{"formula": "Li3Nb2VCo3Al3", "sg": "Cc", "xc": "r²SCAN", "V–neighbour distance averaged over the 14 closest atoms [Å]": 2.703}
{"formula": "MnMoVNb5", "sg": "Amm2", "xc": "r²SCAN", "V–neighbour distance averaged over the 14 closest atoms [Å]": 2.948}
{"formula": "IrCo5V4Ti2", "sg": "Imm2", "xc": "PBEsol", "V–neighbour distance averaged over the 14 closest atoms [Å]": 2.693}
{"formula": "MnMoV5Nb", "sg": "Amm2", "xc": "r²SCAN", "V–neighbour distance averaged over the 14 closest atoms [Å]": 2.790}
{"formula": "W4V2Hf3", "sg": "Immm", "xc": "r²SCAN", "V–neighbour distance averaged over the 14 closest atoms [Å]": 2.999}